formula; system; functional; remark; Arrhenius activation energy E_a with the adsorbed state as initial state, T = 250 °C [eV]; log10 of the rate constant from the adsorbed state in s⁻¹ at 250 °C; lg(k_rev/s⁻¹), T = 250 °C; log10 of the reactive sticking coefficient at 250 °C
(101) face of α-cristobalite (SiO2) bearing 4.9 single silanol groups per square nanometer; reaction O-H* + MoOCl4 → O-MoOCl3* + HCl, 1.63 nm² cell, gas at 10 Pa; transition-state theory on rev-vdW-DF2//r²SCAN+rVV10; "this method missed its lab check on sticking probabilities; a lower path may exist"; 0.60; 7.1; 8.1; -4.0